ordered Hf0.5Zr0.5O2 in Cmmm, No. 65, hafnium-site arsenic by r²SCAN => net atomic charge of As from Bader analysis, defect charge state +1 2.80 e, net atomic charge of As from Bader analysis, defect charge state -1 1.85 e
B-O5Ta2, tantalum-site antimony by HSE => spectral width of the emission at T = 300 K (e⁻ capture, initial q = +1) 0.75 eV
bare monoclinic HfO2(-111), ordered monolayer of the thiol C8H18S (R-SH → RS* + H*, R = octyl, H* on a surface anion) by optB88-vdW on rev-vdW-DF2 geometries (remark: not checked against measurements; a small difference, which magnifies errors; at one density or more, protons moved, so the layer isn't quite the equation's product) => grafting energy per additional molecule between grafting densities of 2.29 and 4.58 nm⁻² (negative = favourable) -1.6 eV
Ru thermal ALD on Ru(0001) with RuH2(PF3)4 as the precursor and CH3OH as the co-reactant, doses: 10 Pa for 2 s then 100 Pa for 10 s, with 5 s purges by a mean-field microkinetic model on rev-vdW-DF2 (worse than guessing on published processes) (remark: this model missed its lab check; no growth of Ru, with solid C favoured; that may be false, as this functional puts deposition too far uphill) => net Ru deposition per ALD cycle at 100 °C 0.13 atoms/nm²
isolated system of one neutral strontium atom and one neutral indium atom, lowest electronic state found, relative to the separated-atom limit by scalar-relativistic r²SCAN (remark: not checked against measurements) => interaction potential at an internuclear distance of 1.3 Å 68.39 eV, interaction potential at an internuclear distance of 1.4 Å 47.62 eV, interaction potential at an internuclear distance of 1.5 Å 33.43 eV, interaction potential at an internuclear distance of 1.6 Å 23.65 eV, interaction potential at an internuclear distance of 1.8 Å 11.89 eV, interaction potential at an internuclear distance of 2 Å 5.892 eV
O6Pb2TiZr in R3m, No. 160, oxygen-site fluorine, 9b site, 1 Ti and 1 Zr neighbors at an average distance of 2.05 Å, chemical potentials set to those of the pure elements by r²SCAN with HSE06 band edges (remark: not converged with the cell's size; not checked against measurements) => formation energy ΔEf with the Fermi level at the center of the bandgap -1.40 eV, stable charge state q at midgap EF 1 e
reaction SiH2I2(a) → SiH2I(a) + I(a) on IrSi(011), Si termination, b < a < c axis convention by RPBE//rev-vdW-DF2 (remark: it probably has a faster way to split; the saddle is mainly another motion than the bond's breaking; further bonds break past the saddle) => apparent activation energy relative to the gas-phase reactant 0.37 eV
clean (001) face of ZrO2 in the monoclinic phase, surface O atom (bonded to 3 Zr; 1.7 Å below the surface's top heavy atom; one of 4 alike) by r²SCAN ΔSCF on r²SCAN+rVV10 geometries (remark: its lab check passed, but had no case like this; the surface is metastable, as it has a lower form) => O 1s binding energy (referenced to the vacuum level, calibrated to one measured line) 535.98 eV, O 1s binding energy shift relative to the substrate peak 0.30 eV, initial-state O 1s chemical shift referenced to the substrate signal 0.09 eV, final-state (screening) contribution to the O 1s binding energy shift from the substrate line 0.21 eV
the reaction AlHF* → AlH* + F* on Al/Ni-terminated NiAl(110) by r²SCAN+rVV10//rev-vdW-DF2 (remark: the same calculation in rev-vdW-DF2 missed its lab check) => forward activation barrier from the adsorbed reactant 0.99 eV
GaInO4Zn in R3m, No. 160, gallium-site erbium, modeled as ordered, uncharged defect by HSE06 (partly with r²SCAN force constants) + T-matrix (remark: not checked against measurements; the real, disordered material conducts heat much less well) => phonon-scattering resonance frequency f_res 2.3 THz
Al(CH3)Cl2 adsorbed on the Al-terminated Al3Ti(110) surface by rev-vdW-DF2 (remark: this method missed its lab check on binding energies) => Gibbs adsorption energy within the harmonic approximation at 200 °C and 10 Pa -0.47 eV, Gibbs adsorption energy within the harmonic approximation at 300 °C and 10 Pa -0.22 eV, Gibbs adsorption energy within the harmonic approximation at 400 °C and 10 Pa 0.04 eV
the intermediate in the aqueous cleavage of the Ge-Si bond of GeH2(SiH3)-SiH3 (a cluster model of SiGe) by NH3, 3 further explicit waters, etchant at 1 mol/L, direct path with no adduct; at this point: with the bond broken and a new group on the center by B3LYP-D4/C-PCM => length of the Ge–Si bond to the leaving group 4.059 Å, internuclear separation R(Ge–N) of the new bond 1.967 Å, entering group–reaction centre–leaving group bond angle 93 °
a-Si3N4 slab terminated by NH2 (4.3 nm⁻²) and NH (4.3 nm⁻²), reaction N-H* + HfCl4 → N-HfCl3* + HCl at a full inhibitor layer of CF3COOH (bound by CF3COOH + NH2* → C2O2F3* + NH3; 3.4 per nm²), A = 1.16 nm², P = 10 Pa by transition-state theory on rev-vdW-DF2//r²SCAN+rVV10 (remark: not checked against measurements; from a constrained structure, not a true saddle; its edge-sharing tetrahedra may be unusually reactive; one patch of a glass that a learned potential made; the slab has a lower form; with estimated vibrations) => Arrhenius activation energy Ea with the adsorbed state as initial state, T = 250 °C 1.31 eV, common logarithm of the forward reaction rate coefficient (per second, from the adsorbed state) at 250 °C 0.5, log10 of the backward rate constant (s⁻¹) at 250 °C 11.4, log10 of the reaction probability at 250 °C -11.8
Ta3N5 with an amorphous structure, reaction Ta-N + H2O → Ta-OH + H-N of one molecule with one Ta-N bond, at one 2.09 Å bond picked as typical, with the attacked Ta bonded to 5 N, and the leaving N to 4 Ta at angles of 97°, 99° and 148° to the bond, at the transition state by r²SCAN+rVV10 (remark: a learned potential made the glass; other bonds change too; the attacked bond doesn't fully break) => imaginary frequency (rest of the glass fixed) 628 cm^-1, separation between the Ta under attack and the departing N 2.24 Å, Ta···O separation of the attacked centre and the guest molecule's O 2.10 Å, internuclear distance r from the transferred H to the O of the attacking molecule 1.33 Å, leaving N–transferred H separation 1.19 Å
SiClI adsorbed on Mo/Si-terminated tetragonal MoSi2(110) by rev-vdW-DF2 (remark: some starts fell apart, so it may be short-lived) => shortest adsorbate-surface Si-Si bond length 2.35 Å, shortest adsorbate-to-substrate Si–Mo bond distance 2.50 Å, shortest adsorbate-to-substrate I–Mo bond distance 2.90 Å, intramolecular Cl–Si bond length of the adsorbed species 2.10 Å, intramolecular Si–I bond length of the adsorbed species 2.71 Å
hydroxylated (0001) surface of wurtzite ZnO with 5.6 bridging OH groups per nm², reaction OH* + aniline → NHPh* + H2O, A = 1.08 nm², P = 10 Pa by transition-state theory on optB88-vdW//r²SCAN+rVV10 (remark: r2SCAN+rVV10 missed its lab check on sticking probabilities; no saddle was found; the polar slab has an unscreened field) => log10 of the reaction probability at 250 °C -0.2